the potassium indium fluoride KInF3 in #148 was studied in DD-PBE0, where its calculated Eg^dir equals 5.809 eV.
Within r²SCAN, Ba2AgAuTe2F2 in #115 is found to have a calculated Eg^dir of 1.314 eV.
BaSrAg2Au2Sn2Se8 in #3 (+1% (001) biaxial strain) was studied in HSE, where its calculated Eg^dir equals 1.142 eV, its E_strain equals 1.012 meV per atom and its average in-plane normal stress (+ tensile, − compressive) equals 0.385 GPa.
Within RS-DDH, Ca2AuO2Cl in #166 (+2% (0001) biaxial strain) is found to have a calculated Eg^dir of 4.901 eV.
Within DD-PBE0, Cd2TeSO8 in P-4m2 (at 1 GPa) (remark: doubtful: the cell may not be fully relaxed) is found to have a calculated Eg^dir of 6.884 eV.
Within B3LYP, C4H5NO4S in #2 (+1.5% (001) biaxial strain) is found to have a calculated Eg^dir of 5.359 eV.
Within GW (G0W0@r2SCAN), AsNi2GaO6 in R3 is found to have a calculated Eg^dir of 2.638 eV.
Within HSE, SnTi2S2Se4 in #156 (remark: doubtful) is found to have a calculated Eg^dir of 0.681 eV.
Sn4Si3Ge in #156 (+1.5% (0001) biaxial strain) was studied in HSE, where its calculated Eg^dir equals 0.572 eV, its E_strain equals 5.658 meV per atom and its average in-plane normal stress (+ tensile, − compressive) equals 2.237 GPa.
Ag2ZnSnSTe3 in #8 (biaxially strained by +2% in the (001) plane, cell otherwise fixed) was studied in PBE0, where its calculated Eg^dir equals 0.990 eV.
Within HSE06+D3, AsS2 in #12 is found to have a calculated Eg^dir of 2.260 eV and a hole effective mass mh* harmonically averaged over directions of 0.393 m0.
PdSnTeSe3 in #4 (under uniaxial strain of -1% in the [010] direction) was studied in rev-vdW-DF2, where its calculated Eg^dir equals 0.455 eV.